Relaxed structures from a DFT study of interstitial Ni at the 30° Shockley partial in Ge (Fd-3m)

They can include metastable forms and reference structures, such as a clean host or a free molecule. Learned potentials proposed many of the starting structures, and made any amorphous part.

The defect in the dipole's cell (Ge576Ni, charge -2), relaxed in r2SCAN:
577
Lattice="21.4749 -19.7064 0.976 20.3655 19.7064 -0.8394 0 0 16.0607" pbc="T T T"
Ge 12.51 9.431 -0.344
Ge 28.773 10.246 -0.275
Ge 17.222 6.151 -0.167
Ge 26.499 6.955 -0.184
Ge 19.521 9.422 -0.153
Ge 26.472 9.406 -0.196
Ge 14.846 10.255 -0.221
Ge 14.863 12.729 -0.204
Ge 21.946 2.86 -0.054
Ge 17.279 3.691 -0.096
Ge 24.251 3.682 -0.078
Ge 24.191 6.136 -0.135
Ge 19.545 6.963 -0.136
Ge 21.843 10.237 -0.147
Ge 21.846 12.696 -0.117
Ge 17.208 13.534 -0.13
Ge 24.164 13.514 -0.142
Ge 24.2 15.972 -0.075
Ge 17.258 15.999 -0.05
Ge 19.605 16.815 -0.025
Ge 19.747 -0.416 0.086
Ge 15.198 0.406 0.073
Ge 22.047 0.403 0.063
Ge 12.934 -0.43 0.154
Ge 12.968 -2.901 0.288
Ge 26.893 -2.867 0.259
Ge 31.666 -3.647 0.445
Ge 10.746 -6.306 0.464
Ge 31.628 -6.123 0.52
Ge 10.739 -3.898 0.462
Ge 8.409 -7.028 0.587
Ge 6.138 -2.895 0.704
Ge 33.976 -2.705 0.735
Ge 6.202 -0.409 0.881
Ge 3.946 0.428 0.98
Ge 41.282 -0.418 1.12
Ge 38.993 0.411 1.181
Ge 4.231 2.887 1.206
Ge 6.601 3.689 1.283
Ni 34.302 -0.35 1.446
Ge 6.648 6.157 1.368
Ge 34.568 3.752 1.538
Ge 34.58 6.187 1.558
Ge 8.997 6.948 1.577
Ge 11.349 10.288 1.635
Ge 13.711 6.141 1.742
Ge 29.968 6.993 1.679
Ge 29.945 9.434 1.699
Ge 9.599 -0.654 1.797
Ge 11.434 2.812 1.753
Ge 32.289 2.885 1.768
Ge 13.754 3.675 1.83
Ge 27.674 6.142 1.809
Ge 16.038 6.968 1.823
Ge 16.023 9.434 1.797
Ge 18.353 10.248 1.849
Ge 25.314 10.225 1.82
Ge 25.311 12.676 1.845
Ge 18.459 2.864 1.935
Ge 25.428 2.861 1.929
Ge 20.773 3.681 1.941
Ge 27.726 3.686 1.867
Ge 20.713 6.138 1.88
Ge 23.027 6.955 1.872
Ge 23.001 9.41 1.857
Ge 18.364 12.711 1.878
Ge 20.694 13.523 1.899
Ge 25.564 0.404 2.019
Ge 20.743 15.983 1.973
Ge 23.069 16.808 1.957
Ge 16.286 -0.42 2.133
Ge 23.261 -0.417 2.059
Ge 30.16 -0.357 2.054
Ge 11.748 0.384 2.134
Ge 18.586 0.409 2.09
Ge 18.76 -16.818 2.201
Ge 21.08 -15.987 2.179
Ge 21.068 -3.689 2.207
Ge 16.419 -2.877 2.225
Ge 23.381 -2.872 2.21
Ge 21.136 -13.527 2.253
Ge 16.519 -12.693 2.316
Ge 23.461 -12.709 2.266
Ge 16.523 -10.244 2.339
Ge 23.479 -10.246 2.297
Ge 18.833 -9.42 2.296
Ge 25.806 -9.432 2.341
Ge 18.811 -6.966 2.281
Ge 25.797 -6.967 2.32
Ge 14.17 -6.169 2.349
Ge 21.124 -6.146 2.267
Ge 14.127 -3.714 2.293
Ge 28.095 -3.676 2.31
Ge 28.124 -6.144 2.395
Ge 9.58 -3.011 2.435
Ge 30.409 -2.807 2.367
Ge 32.403 0.505 2.436
Ge 30.494 -10.271 2.504
Ge 11.896 -9.468 2.463
Ge 11.88 -7.028 2.484
Ge 32.844 -6.929 2.555
Ge 7.253 -6.219 2.613
Ge 35.169 -6.048 2.732
Ge 7.275 -3.78 2.656
Ge 35.203 -3.531 2.779
Ge 7.578 0.375 2.804
Ge 37.596 -2.83 2.935
Ge 2.83 -0.425 2.981
Ge 0.547 0.418 3.044
Ge 37.834 -0.374 3.189
Ge 35.548 0.44 3.182
Ge 7.801 2.825 3.272
Ge 35.716 2.887 3.5
Ge 10.177 6.086 3.621
Ge 33.429 7.007 3.58
Ge 10.172 3.588 3.685
Ge 31.118 3.86 3.694
Ge 31.097 6.268 3.701
Ge 12.512 6.948 3.721
Ge 12.514 9.434 3.669
Ge 28.789 10.232 3.734
Ge 17.217 6.143 3.846
Ge 26.51 6.961 3.823
Ge 26.478 9.413 3.816
Ge 14.842 10.281 3.778
Ge 14.85 12.768 3.781
Ge 14.95 2.855 3.881
Ge 28.883 2.88 3.878
Ge 17.272 3.682 3.92
Ge 24.258 3.68 3.932
Ge 24.202 6.137 3.876
Ge 19.54 6.96 3.878
Ge 19.521 9.421 3.858
Ge 21.843 10.237 3.866
Ge 21.854 12.698 3.893
Ge 17.202 13.545 3.883
Ge 24.175 13.515 3.869
Ge 24.222 15.974 3.933
Ge 28.916 0.408 4.011
Ge 21.953 2.862 3.958
Ge 17.253 16.01 3.959
Ge 19.599 16.817 3.998
Ge 19.796 -0.414 4.086
Ge 26.648 -0.413 4.086
Ge 15.073 0.402 4.12
Ge 22.094 0.406 4.062
Ge 22.218 -16.815 4.177
Ge 17.637 -15.968 4.239
Ge 24.557 -15.986 4.199
Ge 17.593 -3.696 4.233
Ge 24.562 -3.694 4.242
Ge 19.895 -2.87 4.203
Ge 12.766 -0.456 4.232
Ge 17.676 -13.518 4.301
Ge 24.619 -13.525 4.277
Ge 19.987 -12.696 4.271
Ge 26.958 -12.712 4.341
Ge 19.994 -10.24 4.3
Ge 22.312 -9.423 4.301
Ge 15.343 -6.975 4.345
Ge 22.292 -6.965 4.285
Ge 17.648 -6.15 4.289
Ge 24.612 -6.152 4.311
Ge 12.969 -2.904 4.31
Ge 26.877 -2.864 4.276
Ge 13.065 -10.27 4.442
Ge 26.986 -10.241 4.363
Ge 15.364 -9.425 4.356
Ge 29.338 -6.938 4.43
Ge 31.69 -3.571 4.448
Ge 29.325 -9.423 4.483
Ge 10.698 -6.177 4.488
Ge 31.674 -6.069 4.523
Ge 10.681 -3.713 4.493
Ge 8.405 -7.027 4.601
Ge 6.183 -2.926 4.709
Ge 34.074 -2.783 4.841
Ge 6.4 -0.459 4.826
Ge 4.099 0.407 4.944
Ge 32.313 0.633 5
Ge 41.229 -0.419 5.177
Ge 38.946 0.424 5.24
Ge 4.255 2.877 5.209
Ge 34.489 -0.367 5.263
Ge 6.615 3.68 5.278
Ge 6.658 6.152 5.372
Ge 34.586 3.786 5.504
Ge 32.29 2.991 5.627
Ge 34.587 6.216 5.569
Ge 9.002 6.945 5.587
Ge 11.345 10.285 5.647
Ge 29.954 7.016 5.739
Ge 29.94 9.451 5.741
Ge 11.404 2.794 5.782
Ge 13.738 3.655 5.849
Ge 13.701 6.128 5.76
Ge 27.662 6.153 5.831
Ge 16.031 6.964 5.831
Ge 16.02 9.434 5.796
Ge 25.313 10.222 5.834
Ge 18.464 2.864 5.946
Ge 27.708 3.699 5.873
Ge 20.716 6.139 5.891
Ge 23.03 6.954 5.881
Ge 23 9.408 5.869
Ge 18.354 10.243 5.859
Ge 18.37 12.707 5.883
Ge 25.306 12.672 5.865
Ge 20.701 13.522 5.909
Ge 30.264 -0.36 5.957
Ge 25.415 2.866 5.953
Ge 20.775 3.682 5.952
Ge 20.758 15.982 5.98
Ge 23.086 16.809 5.963
Ge 16.324 -0.421 6.097
Ge 23.22 -0.417 6.109
Ge 18.614 0.409 6.07
Ge 25.509 0.409 6.082
Ge 18.757 -16.812 6.228
Ge 21.08 -15.982 6.204
Ge 21.064 -3.69 6.226
Ge 16.423 -2.877 6.231
Ge 23.374 -2.872 6.228
Ge 21.134 -13.523 6.271
Ge 16.529 -12.684 6.323
Ge 23.459 -12.7 6.285
Ge 23.481 -10.239 6.312
Ge 18.835 -9.417 6.313
Ge 18.809 -6.964 6.301
Ge 25.806 -6.957 6.334
Ge 21.12 -6.146 6.286
Ge 14.133 -3.715 6.314
Ge 28.104 -3.658 6.321
Ge 11.574 0.357 6.257
Ge 16.525 -10.236 6.354
Ge 25.811 -9.423 6.359
Ge 11.884 -7.03 6.448
Ge 14.176 -6.169 6.357
Ge 28.137 -6.129 6.407
Ge 30.437 -2.8 6.387
Ge 30.495 -10.274 6.519
Ge 11.895 -9.466 6.452
Ge 32.835 -6.932 6.576
Ge 7.247 -6.227 6.634
Ge 9.548 -3.002 6.585
Ge 7.253 -3.789 6.704
Ge 35.18 -6.133 6.783
Ge 35.214 -3.66 6.858
Ge 2.903 -0.424 6.939
Ge 7.394 0.412 6.928
Ge 37.581 -2.868 6.962
Ge 0.617 0.416 7.013
Ge 37.749 -0.399 7.237
Ge 9.53 -0.649 7.26
Ge 7.765 2.846 7.305
Ge 35.446 0.451 7.381
Ge 35.656 2.916 7.497
Ge 10.167 6.087 7.64
Ge 33.43 7.014 7.598
Ge 10.154 3.592 7.706
Ge 31.154 3.722 7.696
Ge 31.13 6.176 7.707
Ge 12.505 6.943 7.735
Ge 12.512 9.428 7.682
Ge 26.495 6.962 7.842
Ge 26.47 9.411 7.834
Ge 14.853 10.241 7.797
Ge 28.771 10.251 7.755
Ge 14.877 12.71 7.811
Ge 14.965 2.854 7.893
Ge 28.871 2.893 7.88
Ge 17.28 3.69 7.93
Ge 17.223 6.149 7.855
Ge 24.188 6.139 7.895
Ge 19.546 6.962 7.89
Ge 19.522 9.422 7.872
Ge 21.844 10.236 7.881
Ge 21.848 12.695 7.91
Ge 17.216 13.525 7.895
Ge 24.166 13.512 7.887
Ge 29.058 0.441 7.962
Ge 21.942 2.862 7.977
Ge 24.246 3.685 7.951
Ge 17.274 15.988 7.973
Ge 24.203 15.97 7.955
Ge 19.618 16.811 8.005
Ge 19.741 -0.415 8.116
Ge 26.753 -0.407 8.065
Ge 15.2 0.405 8.102
Ge 22.039 0.405 8.093
Ge 22.237 -16.817 8.186
Ge 24.574 -15.989 8.204
Ge 17.583 -3.693 8.25
Ge 19.884 -2.87 8.22
Ge 12.935 -0.43 8.184
Ge 17.614 -15.982 8.257
Ge 17.659 -13.524 8.32
Ge 24.626 -13.527 8.285
Ge 19.978 -12.704 8.288
Ge 19.992 -10.245 8.315
Ge 22.312 -9.424 8.317
Ge 22.297 -6.965 8.299
Ge 17.636 -6.149 8.307
Ge 24.619 -6.147 8.324
Ge 24.566 -3.686 8.254
Ge 12.968 -2.901 8.318
Ge 26.888 -2.862 8.29
Ge 26.966 -12.721 8.35
Ge 26.987 -10.248 8.377
Ge 15.358 -9.429 8.372
Ge 15.331 -6.979 8.364
Ge 29.328 -6.943 8.448
Ge 13.047 -10.247 8.46
Ge 29.324 -9.428 8.497
Ge 10.746 -6.306 8.496
Ge 31.664 -6.083 8.548
Ge 10.739 -3.899 8.493
Ge 31.664 -3.585 8.485
Ge 8.408 -7.025 8.618
Ge 6.141 -2.898 8.734
Ge 34.042 -2.828 8.88
Ge 6.208 -0.412 8.911
Ge 3.954 0.427 9.009
Ge 41.294 -0.422 9.147
Ge 39.006 0.415 9.208
Ge 4.235 2.886 9.236
Ge 6.603 3.687 9.313
Ge 34.28 -0.388 9.396
Ge 6.648 6.155 9.398
Ge 34.569 3.762 9.552
Ge 34.583 6.201 9.586
Ge 8.996 6.941 9.607
Ge 32.254 3.015 9.743
Ge 29.957 7.013 9.716
Ge 29.94 9.45 9.735
Ge 11.345 10.271 9.662
Ge 9.601 -0.655 9.827
Ge 11.434 2.81 9.782
Ge 13.711 6.137 9.77
Ge 27.665 6.156 9.84
Ge 16.041 6.958 9.847
Ge 16.028 9.419 9.819
Ge 13.754 3.671 9.858
Ge 27.713 3.703 9.895
Ge 20.712 6.14 9.911
Ge 23.027 6.956 9.903
Ge 23 9.411 9.888
Ge 18.356 10.239 9.876
Ge 25.313 10.226 9.852
Ge 18.369 12.701 9.907
Ge 25.31 12.676 9.876
Ge 20.697 13.519 9.929
Ge 18.458 2.867 9.966
Ge 25.419 2.867 9.96
Ge 20.772 3.683 9.973
Ge 20.747 15.978 10.006
Ge 23.072 16.805 9.987
Ge 23.244 -0.415 10.091
Ge 30.086 -0.383 10.053
Ge 18.584 0.411 10.122
Ge 25.542 0.41 10.051
Ge 18.762 -16.819 10.234
Ge 21.085 -15.988 10.209
Ge 21.063 -3.689 10.237
Ge 23.374 -2.871 10.238
Ge 16.285 -0.419 10.165
Ge 11.75 0.383 10.164
Ge 21.136 -13.529 10.283
Ge 16.523 -12.69 10.346
Ge 23.462 -12.709 10.296
Ge 23.479 -10.247 10.326
Ge 18.833 -9.421 10.326
Ge 18.809 -6.966 10.311
Ge 25.798 -6.966 10.35
Ge 21.121 -6.146 10.297
Ge 14.127 -3.711 10.324
Ge 28.083 -3.674 10.342
Ge 16.419 -2.875 10.256
Ge 32.247 0.656 10.337
Ge 16.522 -10.24 10.369
Ge 25.808 -9.431 10.372
Ge 14.17 -6.166 10.381
Ge 28.126 -6.142 10.428
Ge 30.405 -2.815 10.424
Ge 30.491 -10.279 10.535
Ge 11.895 -9.464 10.5
Ge 11.88 -7.025 10.518
Ge 9.581 -3.012 10.467
Ge 32.839 -6.949 10.592
Ge 7.254 -6.221 10.647
Ge 7.276 -3.781 10.689
Ge 35.192 -6.17 10.784
Ge 7.58 0.373 10.835
Ge 35.232 -3.707 10.863
Ge 37.601 -2.898 10.968
Ge 2.837 -0.428 11.008
Ge 0.556 0.414 11.07
Ge 37.885 -0.437 11.209
Ge 7.801 2.822 11.302
Ge 35.618 0.38 11.354
Ge 35.692 2.869 11.512
Ge 33.434 6.995 11.62
Ge 10.171 3.583 11.715
Ge 31.109 3.873 11.739
Ge 10.174 6.079 11.651
Ge 31.094 6.28 11.732
Ge 12.509 6.937 11.75
Ge 12.511 9.42 11.7
Ge 14.851 10.233 11.812
Ge 28.789 10.231 11.776
Ge 14.867 12.697 11.832
Ge 14.949 2.856 11.913
Ge 28.871 2.889 11.898
Ge 17.215 6.145 11.88
Ge 24.2 6.138 11.91
Ge 19.539 6.96 11.91
Ge 26.508 6.964 11.86
Ge 19.52 9.42 11.891
Ge 26.477 9.415 11.85
Ge 21.842 10.237 11.899
Ge 21.854 12.696 11.927
Ge 17.205 13.516 11.917
Ge 24.175 13.514 11.901
Ge 28.905 0.422 12.041
Ge 21.953 2.863 11.991
Ge 17.271 3.684 11.953
Ge 24.258 3.682 11.968
Ge 17.252 15.977 12.008
Ge 24.222 15.974 11.966
Ge 19.594 16.807 12.028
Ge 19.793 -0.412 12.119
Ge 26.639 -0.411 12.105
Ge 22.091 0.408 12.098
Ge 22.219 -16.819 12.208
Ge 24.558 -15.989 12.228
Ge 19.894 -2.869 12.234
Ge 15.073 0.403 12.153
Ge 17.629 -15.99 12.269
Ge 17.666 -13.531 12.333
Ge 24.617 -13.528 12.307
Ge 19.981 -12.707 12.301
Ge 19.989 -10.248 12.33
Ge 22.308 -9.428 12.331
Ge 22.289 -6.969 12.314
Ge 17.648 -6.151 12.32
Ge 24.609 -6.154 12.34
Ge 17.592 -3.696 12.264
Ge 24.553 -3.695 12.268
Ge 12.969 -2.903 12.342
Ge 26.865 -2.862 12.307
Ge 12.766 -0.455 12.264
Ge 26.956 -12.717 12.37
Ge 26.982 -10.247 12.394
Ge 15.364 -9.425 12.387
Ge 15.342 -6.975 12.376
Ge 13.068 -10.277 12.475
Ge 29.32 -9.433 12.513
Ge 29.33 -6.951 12.463
Ge 10.697 -6.175 12.521
Ge 10.681 -3.712 12.525
Ge 31.681 -3.604 12.496
Ge 8.405 -7.027 12.638
Ge 31.667 -6.098 12.561
Ge 6.182 -2.926 12.741
Ge 34.07 -2.868 12.86
Ge 6.4 -0.459 12.858
Ge 32.328 0.612 12.875
Ge 4.098 0.405 12.975
Ge 41.235 -0.426 13.198
Ge 4.253 2.875 13.239
Ge 38.954 0.412 13.272
Ge 6.613 3.676 13.307
Ge 34.454 -0.463 13.38
Ge 6.654 6.146 13.402
Ge 32.296 2.95 13.64
Ge 34.598 3.733 13.561
Ge 34.593 6.179 13.603
Ge 8.998 6.937 13.616
Ge 11.339 10.269 13.675
Ge 11.403 2.794 13.814
Ge 13.699 6.128 13.793
Ge 29.965 6.995 13.789
Ge 16.02 9.427 13.844
Ge 29.946 9.436 13.779
Ge 13.737 3.656 13.881
Ge 27.719 3.696 13.912
Ge 20.715 6.14 13.924
Ge 27.666 6.15 13.864
Ge 16.031 6.96 13.871
Ge 23.029 6.954 13.915
Ge 22.999 9.409 13.902
Ge 18.353 10.239 13.895
Ge 25.311 10.222 13.868
Ge 18.369 12.701 13.925
Ge 25.304 12.672 13.898
Ge 20.698 13.521 13.942
Ge 30.297 -0.376 13.953
Ge 18.463 2.866 13.979
Ge 25.423 2.863 13.985
Ge 20.775 3.683 13.986
Ge 20.752 15.981 14.015
Ge 23.08 16.809 13.994
Ge 16.324 -0.421 14.13
Ge 23.23 -0.418 14.139
Ge 18.613 0.411 14.104
Ge 25.524 0.407 14.118
Ge 21.074 -15.987 14.231
Ge 18.75 -16.819 14.263
Ge 21.13 -13.528 14.303
Ge 23.455 -12.705 14.314
Ge 23.477 -10.243 14.342
Ge 18.833 -9.422 14.344
Ge 18.808 -6.968 14.331
Ge 21.12 -6.148 14.316
Ge 14.133 -3.716 14.345
Ge 21.064 -3.691 14.255
Ge 28.097 -3.661 14.341
Ge 16.424 -2.877 14.263
Ge 23.375 -2.873 14.259
Ge 11.572 0.358 14.288
Ge 16.526 -12.693 14.357
Ge 16.522 -10.243 14.383
Ge 25.807 -9.429 14.389
Ge 25.801 -6.962 14.363
Ge 14.176 -6.17 14.389
Ge 28.128 -6.135 14.436
Ge 30.435 -2.824 14.433
Ge 30.488 -10.285 14.549
Ge 11.896 -9.47 14.483
Ge 11.884 -7.033 14.478
Ge 32.826 -6.957 14.616
Ge 9.546 -3 14.616
Ge 7.245 -6.226 14.668
Ge 7.252 -3.788 14.737
Ge 35.18 -6.179 14.803
Ge 35.18 -3.726 14.901
Ge 37.548 -2.9 14.991
Ge 2.895 -0.423 14.969
Ge 0.607 0.413 15.045
Ge 7.392 0.413 14.96
Ge 37.755 -0.431 15.245
Ge 9.528 -0.648 15.291
Ge 7.763 2.847 15.336
Ge 35.675 2.868 15.562
Ge 33.436 6.998 15.629
Ge 35.492 0.393 15.666
Ge 10.153 3.594 15.737
Ge 10.166 6.088 15.671
Ge 31.153 6.118 15.744
Ge 32.958 -0.567 15.757
Ge 31.196 3.643 15.766
Ge 12.504 6.946 15.768
Ge 14.964 2.855 15.925
Ge 28.888 2.875 15.912
Ge 29.107 0.428 16.002
Ge 26.788 -0.412 16.092
Ge 22.229 -16.82 16.216
Ge 24.566 -15.995 16.232
Ge 17.608 -15.976 16.291
Ge 24.619 -13.535 16.315
Ge 19.979 -12.7 16.32
Ge 19.995 -10.243 16.346
Ge 22.313 -9.422 16.347
Ge 22.298 -6.964 16.329
Ge 17.636 -6.151 16.337
Ge 17.584 -3.695 16.28
Ge 24.571 -3.686 16.285
Ge 19.887 -2.872 16.251
Ge 17.665 -13.523 16.353
Ge 26.957 -12.732 16.38
Ge 26.976 -10.264 16.407
Ge 15.358 -9.435 16.403
Ge 15.331 -6.983 16.394
Ge 24.62 -6.147 16.355
Ge 13.049 -10.26 16.486
Ge 29.307 -9.448 16.526
Ge 29.306 -6.973 16.475
